Simulation summary

Q: What does DFT (PBEsol) give for the band of the antisymmetric C-H stretch of CH3 bonded to N (the lower in wavenumber of 2 such; one mode per cell) at the reacting site after the step O-HfCl3* + MeNH2 → O-HfCl2(NHMe)* + HCl (earlier: HfCl4 binds at O-H and loses Cl as HCl) on hydroxylated (101) face of α-cristobalite SiO$_2$ with 4.9 OH nm⁻² present as single silanols (supercell cross-section 1.6 nm²) (remark: such values missed their lab check in r2SCAN+rVV10; another conformer than in r2SCAN+rVV10; the product may have lower forms)?
A: The harmonic wavenumber is 2999 cm⁻¹.

Task: estimate the r²SCAN+rVV10 result for the band of the up-and-down vibration of H bonded to three Ru (one mode per cell) at the reacting site after the step OMe* → H2C=O* + H* (earlier: OMe is adsorbed alone) on bare Ru(0001) surface (supercell cross-section 1.0 nm²) (remark: such values missed their lab check in r2SCAN+rVV10; the product may have lower forms).
Answer: harmonic wavenumber 1227 cm⁻¹ and ω$_{harm}$ (D in place of H) 872 cm⁻¹

Q: What does r²SCAN+rVV10 give for the band of the wag of SiH2 bonded to N and O (mixed with the scissor of SiH2 bonded to N and O; one mode per cell) at the reacting site before the step O-H* + O-SiH2(NEt2)* → (O)2SiH2* + HNEt2 (earlier: SiH2(NEt2)2 binds at O-H and loses NEt2 as HNEt2) on amorphous InGaZnO4 with 6.9 OH per nm² (1.2 nm² cell) (remark: such values missed their lab check in r2SCAN+rVV10; one small patch, and a learned potential made the glass)?
A: The harmonic wavenumber is 960 cm⁻¹ and the ω$_{harm}$ (D in place of H) is 707 cm⁻¹.

Q: What does DFT (PBEsol) give for the band of the symmetric Mo-O stretch of O bonded to Mo and Y (one mode per cell) at the reacting site after the step O-H* + MoO2Cl2 → O-MoO2Cl* + HCl on hydroxylated (111) surface of bixbyite Y$_2$O$_3$ with a bridging OH density of 3.1 nm⁻² (supercell cross-section 1.9 nm²) (remark: such values missed their lab check in r2SCAN+rVV10; the product may have lower forms)?
A: The harmonic wavenumber is 954 cm⁻¹.

Task: estimate the DFT (r2SCAN) result for N at the P position complexed with a H interstitial (N$_\text{P}$–H$_\text{i}$) in GaP (charge -1, C2v symmetry, local vibrational mode: the 5th highest of 6) (remark: the cell may be too small).
Answer: harmonic wavenumber 500 cm⁻¹, harmonic frequency with the defect's H replaced by D 493 cm⁻¹ and ν̃_harm (¹⁴N → ¹⁵N at the defect's N) 485 cm⁻¹

Q: What does rev-vdW-DF2 give for the band of the Hf-O stretch of O bonded to Hf and two In (one mode per cell) at the reacting site after the step HfCl4 → HfCl3* + Cl* on bare (111) surface of bixbyite In$_2$O$_3$ (supercell cross-section 1.8 nm²) (remark: such values missed their lab check in r2SCAN+rVV10; the product may have lower forms)?
A: The harmonic wavenumber is 557 cm⁻¹.

Task: estimate the HSE06 at r²SCAN's lattice result for Si at the Ga position complexed with the As vacancy (Si$_\text{Ga}$–V$_\text{As}$) in CuAu-type In$_{0.5}$Ga$_{0.5}$As (In and Ga in alternate (001) planes (the real alloy is mostly random), charge 0, Cs symmetry, local vibrational mode: the 2nd highest of 3).
Answer: harmonic frequency calculated in the 64-atom host supercell with one k-point 302 cm⁻¹

Task: estimate the HSE06 at r²SCAN's lattice result for the Si vacancy complexed with a H interstitial (V$_\text{Si}$–H$_\text{i}$) in zircon (ZrSiO$_4$) (charge -3, C1 but nearly Cs symmetry, local vibrational mode: the only one, mainly a stretch of O-H).
Answer: harmonic wavenumber 3553 cm⁻¹

Task: estimate the HSE06 at r²SCAN's lattice result for N at the C position complexed with P at the Si position (N$_\text{C}$–P$_\text{Si}$) in 4H-SiC in P6$_3$mc, no. 186 (4H polytype, charge 0, Cs symmetry, local vibrational mode: the 2nd highest of 3, mostly of atoms other than the defect's P and N, in a phonon gap) (remark: its lab check passed, but had no case like this).
Answer: harmonic wavenumber 704 cm⁻¹

Q: What does r²SCAN+rVV10 give for the band of the C-C stretch of CH3 bonded to C (mixed with the N-C stretch of CH2 bonded to C and N; N-C stretch of CH3 bonded to N; the 2nd highest in wavenumber of 3 such; one mode per cell) at the reacting site after the step Hf(NEtMe)4 → Hf(NEtMe)3* + NEtMe* on Si(100)-p(2×2) (clean, buckled dimers) (supercell cross-section 1.2 nm²) (remark: the product may have lower forms)?
A: The harmonic wavenumber is 1000 cm⁻¹.

Q: What does DFT (PBEsol) give for the band of the antisymmetric Si-C stretch of CH3 bonded to Si (mixed with the rock of CH3 bonded to Si; 2 modes per cell) at the reacting site after the step O-H* + SiMe3(NMe2) → O-SiMe3* + HNMe2 on OH/H-terminated GaAs(110) (one OH on each surface Ga, one H on each surface As) (supercell cross-section 1.4 nm²) (remark: the product may have lower forms)?
A: The harmonic freq. (intensity-weighted avg.) is 657 cm⁻¹.

Task: estimate the DFT (PBEsol) result for the band of the antisymmetric C-H stretch of CH3 bonded to N (the 3rd highest in wavenumber of 3 such; 2 modes per cell) at the reacting site after the step Ti(NMe2)4 → Ti(NMe2)3* + NMe2* on bare Ir(111) surface (supercell cross-section 1.0 nm²) (remark: such values missed their lab check in r2SCAN+rVV10; the product may have lower forms).
Answer: harmonic freq. (intensity-weighted avg.) 2892 cm⁻¹

Task: estimate the DFT (PBEsol) result for the band of the Si-N stretch of NH2 bonded to Hf and Si (the higher in wavenumber of 2 such; one mode per cell) at the reacting site after the step N-H* + N-Hf(NH2)3* → (N)2Hf(NH2)2* + NH3 (earlier: HfCl4 binds at N-H and loses Cl as HCl, then NH3 replaces the grafted group's Cl with NH2, releasing HCl (three times)) on β-Si$_3$N$_4$(0001) with 6.0 NH$_2$/nm² and 6.0 NH/nm² (supercell cross-section 1.5 nm²) (remark: such values missed their lab check in r2SCAN+rVV10; the product may have lower forms).
Answer: harmonic wavenumber 797 cm⁻¹

Task: estimate the PBEsol at r²SCAN's lattice result for Al on C's site next to interstitial C in C in Fd-3m (charge -2, Cs symmetry, local vibrational mode: the highest of 5 found about its light atoms, mainly a stretch of C-C) (remark: the defect has a further local mode, which wasn't calculated).
Answer: harmonic wavenumber 1821 cm⁻¹

Task: estimate the rev-vdW-DF2 result for the band of the O-H stretch of OH bonded to two Hf (one mode per cell) at the reacting site after the step O-H* + MoO2Cl2 → O-MoO2Cl* + HCl on hydroxylated m-HfO$_2$(001) (7.6 μ-OH per nm²) (supercell cross-section 1.1 nm²) (remark: such values missed their lab check in r2SCAN+rVV10; the product may have lower forms).
Answer: harmonic wavenumber 3708 cm⁻¹

Q: What does DFT (r2SCAN) give for O at the P position complexed with Sn at the In position (O$_\text{P}$–Sn$_\text{In}$) in InP (charge 0, C3v symmetry, local vibrational mode: the highest of 2, 2-fold degenerate)?
A: The harmonic wavenumber is 419 cm⁻¹, the harmonic frequency calculated in the 64-atom host supercell with one k-point is 422 cm⁻¹ and the ω$_{harm}$ (¹⁶O→¹⁸O at defect O) is 397 cm⁻¹.